First-principles data

polar dissociation of an isolated Hf(NCO)2 molecule to Hf(NCO)⁺ and NCO⁻ by electron impact
functional: CCSD(T)//ωB97X-D3(BJ)
remark: not checked against measurements
Eth (thermochemical, 0 K): 8.61 eV

reaction SeCl2(g) + e⁻ → SeCl⁺(g) + Cl⁻(g) + e⁻
functional: ωB97M-V//ωB97X-D3(BJ)
remark: not checked against measurements
Eth (thermochemical, 0 K): 8.20 eV

the gas-phase ion-pair formation e⁻ + Hf(EtCp)(NMe2)3 → Hf(EtCp)(NMe2)2⁺ (rearranged) + NMe2⁻ + e⁻
functional: PBE0-D3(BJ)//ωB97X-D3(BJ)
remark: not checked against measurements
Eth (thermochemical, 0 K): 8.19 eV

gas-phase dissociative electron attachment e⁻ + SiH3(NEtMe) → SiH3 + NEtMe⁻
functional: r2SCAN-D4//ωB97X-D3(BJ)
remark: not checked against measurements
Eth (thermochemical, 0 K): 2.90 eV

gas-phase negative ion formation via e⁻ + NbH2 → NbH + H⁻
functional: PBE0-D3(BJ)//ωB97X-D3(BJ)
remark: not checked against measurements
Eth (thermochemical, 0 K): 1.99 eV

gas-phase dissociative ionization e⁻ + TiCl4(PMe3) → TiCl4⁺ + PMe3 + 2 e⁻
functional: r2SCAN-D4//ωB97X-D3(BJ)
remark: not checked against measurements
Eth (thermochemical, 0 K): 11.94 eV

gas-phase negative ion formation via e⁻ + P(O)H2 → P(O)H + H⁻
functional: ωB97M-V//ωB97X-D3(BJ)
remark: not checked against measurements
Eth (thermochemical, 0 K): 1.22 eV

gas-phase ion-pair formation e⁻ + Ta(NEt2)3 → Ta(NEt2)2⁺ (rearranged) + NEt2⁻ + e⁻
functional: PBE0-D3(BJ)//ωB97X-D3(BJ)
remark: not checked against measurements; a ground state's spin is unsure
Eth (thermochemical, 0 K): 8.32 eV

gas-phase dissociative ionization e⁻ + BCl3(NHMe2) → BCl2(NHMe2)⁺ + Cl + 2 e⁻
functional: PBE0-D3(BJ)//ωB97X-D3(BJ)
remark: not checked against measurements
Eth (thermochemical, 0 K): 10.17 eV

gas-phase dissociative ionization e⁻ + AsH2(OEt) → AsH(OEt)⁺ + H + 2 e⁻
functional: B2GP-PLYP-D3(BJ)//ωB97X-D3(BJ)
remark: not checked against measurements
Eth (thermochemical, 0 K): 10.62 eV

gas-phase reaction of Mg(O2CH) with a free electron to produce Mg and the O2CH⁻ anion
functional: CCSD(T)//ωB97X-D3(BJ)
remark: not checked against measurements
Eth (thermochemical, 0 K): 0.27 eV

formation of InBr3⁻ and neutral InBr3 by DEA to gaseous [InBr3]2
functional: ωB97M-V//ωB97X-D3(BJ)
remark: not checked against measurements
Eth (thermochemical, 0 K): -1.25 eV